Calculated properties

At the rev-vdW-DF2 level, an antiparallel bilayer of SnS2 on ZrS2 in AbC BaC stacking (sites lettered from the bottom, anions in capitals, strained to a common lattice) (remark: not checked against measurements; sensitive to the choice of valence shells) shows a total energy relative to the AbC AcB stacking of 14.19 meV per unit cell and a vertical distance between the nearest atomic planes of adjacent layers of 3.013 Å. At the r2SCAN+rVV10 level, an antiparallel bilayer of SnS2 on HfS2 with its upper layer shifted 5/6 of the cell's long diagonal from AbC CbA stacking (sites lettered from the bottom, anions in capitals, strained to a common lattice, AbC AcB is at 1/3) (remark: not checked against measurements) shows a total energy relative to the AbC AcB stacking of 46.41 meV per unit cell, a vertical distance between the nearest atomic planes of adjacent layers of 3.424 Å and a change in electrostatic potential from the bottom vacuum to the top vacuum of 35.8 mV. At the DFT (LDA) level, an antiparallel bilayer of PtS2 on HfS2 in AbC CbA stacking (site letters run upward, cations lowercase and anions uppercase, layers constrained to equal in-plane lattice constants) (remark: not checked against measurements) shows a total energy relative to the AbC AcB stacking of 71.89 meV per unit cell, a vertical distance between the nearest atomic planes of adjacent layers of 3.455 Å and a change in electrostatic potential from the bottom vacuum to the top vacuum of 183.8 mV. At the r2SCAN+rVV10 level, an antiparallel bilayer of HfS2 with its upper layer shifted 1/6 of the cell's long diagonal from AbC CbA stacking (at +2% biaxial strain, sites lettered from the bottom, anions in capitals, AbC AcB is at 1/3) (remark: not checked against measurements) shows a total energy relative to the AbC AcB stacking of 38.31 meV per unit cell, a vertical distance between the nearest atomic planes of adjacent layers of 3.384 Å and a change in electrostatic potential from the bottom vacuum to the top vacuum of 4.9 mV. At the HSE06-D3(BJ) on r2SCAN+rVV10 geometries level, a stack of two oppositely oriented PtSe₂ monolayers halfway between the AbC AcB and AbC BaC arrangements (under +2% biaxial strain, stacking listed bottom to top, anions in uppercase) (remark: not checked against measurements; sensitive to the layer spacing, which this method didn't relax) shows a total energy relative to the AbC AcB stacking of 47.38 meV per unit cell. According to DFT (LDA), an antiparallel bilayer of PtS2 midway between AbC AcB and AbC BaC stacking (sites lettered from the bottom, anions in capitals) (remark: not checked against measurements) has a total energy relative to the AbC AcB stacking of 30.05 meV per unit cell and a vertical distance between the nearest atomic planes of adjacent layers of 2.788 Å. According to optB86b-vdW, an antiparallel bilayer of PtSe2 on HfS2 midway between AbC AcB and AbC BaC stacking (site letters run upward, cations lowercase and anions uppercase, layers constrained to equal in-plane lattice constants) (remark: not checked against measurements; sensitive to the choice of valence shells) has a total energy relative to the AbC AcB stacking of 20.80 meV per unit cell and a vertical distance between the nearest atomic planes of adjacent layers of 3.151 Å. According to r2SCAN+rVV10, an antiparallel bilayer of SnSe2 on HfSe2 midway between AbC AcB and AbC BaC stacking (sites lettered from the bottom, anions in capitals, strained to a common lattice) (remark: not checked against measurements) has a total energy relative to the AbC AcB stacking of 18.59 meV per unit cell, a vertical distance between the nearest atomic planes of adjacent layers of 3.284 Å and a change in electrostatic potential from the bottom vacuum to the top vacuum of 1.5 mV. According to rev-vdW-DF2, an antiparallel bilayer of SnS2 in AbC CbA stacking (at -4% biaxial strain, sites lettered from the bottom, anions in capitals) (remark: not checked against measurements; sensitive to the choice of valence shells) has a total energy relative to the AbC AcB stacking of 67.39 meV per unit cell and a vertical distance between the nearest atomic planes of adjacent layers of 3.652 Å. At the r2SCAN+rVV10 level, AbC CbA-stacked bilayer HfSe₂ with antiparallel layer orientation (registry given bottom first, anions in caps) (remark: not checked against measurements) shows a total energy relative to the AbC AcB stacking of 67.97 meV per unit cell and a vertical distance between the nearest atomic planes of adjacent layers of 3.736 Å. According to r2SCAN+rVV10, AbC CbA-stacked bilayer ZrSe₂ with antiparallel layer orientation (under -4% biaxial strain, stacking listed bottom to top, anions in uppercase) (remark: not checked against measurements) has a total energy relative to the AbC AcB stacking of 68.53 meV per unit cell and a vertical distance between the nearest atomic planes of adjacent layers of 3.654 Å. At the r2SCAN+rVV10 level, a stack of two oppositely oriented SnSe₂ monolayers halfway between the AbC AcB and AbC BaC arrangements (under -4% biaxial strain, stacking listed bottom to top, anions in uppercase) (remark: not checked against measurements) shows a total energy relative to the AbC AcB stacking of 14.73 meV per unit cell and a vertical distance between the nearest atomic planes of adjacent layers of 3.315 Å. At the r2SCAN+rVV10 level, an antiparallel bilayer of HfS2 on ZrS2 with its upper layer shifted 7/12 of the cell's long diagonal from AbC CbA stacking (sites lettered from the bottom, anions in capitals, strained to a common lattice, AbC AcB is at 1/3) (remark: not checked against measurements) shows a total energy relative to the AbC AcB stacking of 8.25 meV per unit cell, a vertical distance between the nearest atomic planes of adjacent layers of 3.130 Å and a change in electrostatic potential from the bottom vacuum to the top vacuum of -4.8 mV. At the r2SCAN+rVV10 level, an antiparallel bilayer of PtSe2 on HfSe2 with its upper layer shifted 5/6 of the cell's long diagonal from AbC CbA stacking (sites lettered from the bottom, anions in capitals, strained to a common lattice, AbC AcB is at 1/3) (remark: not checked against measurements) shows a total energy relative to the AbC AcB stacking of 57.71 meV per unit cell, a vertical distance between the nearest atomic planes of adjacent layers of 3.497 Å and a change in electrostatic potential from the bottom vacuum to the top vacuum of 25.4 mV.